Calculated properties

Formula & Space group & System & Method & Remark & Result \\
\hline
Hf2Ti4C3N3 & C2 & neutral vacancy on the carbon sublattice (V_C) (site 2 of 3), 36-atom host supercell, chemical potentials taken from the elemental phases & r2SCAN & - & E_form 1.22 eV \\
Mg2CoO4 & Fd-3m & - & PBE & - & lattice parameter a 8.407 angstrom \\
Zn3S2Se & P3m1 & neutral vacancy on the selenium sublattice (V_Se) (site 1 of 2), 36-atom host supercell, chemical potentials taken from the elemental phases & LAK & doubtful: it includes the strain energy of another functional's geometry & E_form 3.23 eV \\
Ti4PdPt3SnSi3 & R3m & - & PBE0 & doubtful: it includes the strain energy of another functional's geometry & mixing energy relative to Ti4PdPt3Sn4 and Ti4PdPt3Si4 in the P-43m structure 23.14 meV per atom \\
AuAg & - & (11-20) film, about 9 Å thick ({110} on the underlying cubic axes), with Pd for the outermost Ag & PBEsol & - & theoretical energy gap 0.00 eV \\
LiSbTe2 (11-20) & P-3m1 & d_slab = 4.3 Å & PBEsol & - & VBM depth below vacuum 4.62 eV \\
Sb4SeTe5 (010) & Cm & d_slab = 4.2 Å & PBEsol & - & electron affinity 3.62 eV \\
ScTaB4 & Pmmm & substitutional zirconium on the scandium site (Zr_Sc), site fraction 1/4 & PBE & - & density of states within about 0.4 eV of the Fermi energy 0.146 states/eV per atom \\
K4TaNb3S12 & R3m & - & MS2 & - & CBM effective mass 0.51 m_e \\
MgCd2ZnS2O2 & Amm2 & - & PBE & - & calculated density 4.352 g/cc; average nearest-neighbor distance 2.145 angstrom; lattice parameter a 3.811 angstrom; lattice constant b 8.786 angstrom; cell length c 9.359 angstrom; average distance d_avg from O to the 2 nearest atoms 2.007 angstrom \\
defect chalcopyrite zinc indium telluride & - & neutral vacancy on the indium sublattice (V_In) (site 2 of 2), 35-atom host supercell, chemical potentials taken from the elemental phases & PBEsol & - & E_form 2.26 eV \\
NbW2Mo2 (010) & Fmmm & d_slab = 9.0 Å & PBEsol & - & work function φ 4.71 eV \\
In6PAs5 & P3m1 & neutral As vacancy (site 2 of 5), 36-atom cell & PBEsol & doubtful: the moment doesn't fit the electron count, so bands are partly filled on this k-mesh & theoretical gap between the highest occupied and lowest unoccupied levels 0.000 eV \\
ZnTeO4 (100) & Pnma & d_slab = 9.7 Å & revPBE & - & work function φ 5.52 eV \\
InGaSSe & R3m & 2D form, number of layers: 1 & r2SCAN+D3(BJ) & - & average nearest-neighbor distance 2.491 angstrom; height difference Δz between the highest and lowest atoms 4.969 angstrom; lattice parameter a 3.804 angstrom \\
TiNbS4 & Cmmm & substitutional chlorine on the sulfur site (Cl_S) (next to 2 Nb and 1 Ti), site fraction 1/16 & PBEsol & - & energy of substitution -0.78 eV \\